KH2PO4 [I4cm] | r2SCAN+rVV10 | density 2.26 g/cm³ | energy above competing phases 42 meV/atom | cohesive energy 4.52 eV/atom; vs experiment: KH2PO4 (phase not stated): density 2.338 g/cm³ (tetragonal)
Ba4MgO5 [I4/m, no. 87] | r2SCAN+U | formation energy -2.7 eV per atom
δ-Pd2Al3 [P-3m1] | DFT-r2SCAN | density 6.14 g/cm³ | cohesive energy 4.60 eV/atom | states at Fermi level 0.217 per eV per atom; vs experiment: density 6.132 g/cm³ (X-ray)
GeLaZr [I4/mmm, no. 139] | DFT-r2SCAN | density 6.44 g/cm³ | energy above competing phases 32 meV/atom | cohesive energy 5.25 eV/atom | states at Fermi level 0.61 per eV per atom
OsTeTh [F-43m, no. 216] | DFT-r2SCAN | formation energy -0.5 eV per atom
LiMnP [P4/nmm, no. 129] | DFT-r2SCAN | largest atomic moment 3.83 μB | magnetisation 0.00 T | lead of parallel spins over the best other order -525.9 meV per magnetic atom
Mn2Se3V [R3m, no. 160] | DFT-r2SCAN | magnetic moment 0.5 μB per atom
Si3Ta4W [I4/mcm, no. 140] | DFT-r2SCAN | density 13.33 g/cm³ | energy above competing phases 17 meV/atom | cohesive energy 7.29 eV/atom | states at Fermi level 0.60 per eV per atom
OsSiY [P4/nmm, no. 129] | DFT-PBE | density 8.75 g/cm³ | energy above competing phases 9 meV/atom | cohesive energy 6.39 eV/atom | states at Fermi level 0.69 per eV per atom
AlC2LiN4 [C2/m, no. 12], start: r²SCAN | G₀W₀@r2SCAN | least direct gap by G0W0 from r2SCAN 6.50 eV | excess of the least direct gap over the band gap by G0W0 from r2SCAN 0.37 eV
CoInO3 [Pnma, no. 62] | DFT-PBE | shear modulus 90 GPa | Young's modulus 235 GPa
Ru2Se4Si [Fd-3m, no. 227] | DFT-r2SCAN | shear modulus 38 GPa | Young's modulus 99 GPa
As4Au7K2 [C2, no. 5] | DFT-r2SCAN | formation energy -0.2 eV per atom
F2LiNa [R-3m, no. 166] | DFT-r2SCAN | volume 10 Å³ per atom
Cu2MnO4 [P2_12_12, no. 18] | DFT-r2SCAN | volume 10 Å³ per atom
B4Co4Ho [P4_2/nmc, no. 137] | DFT-PBE | volume 10 Å³ per atom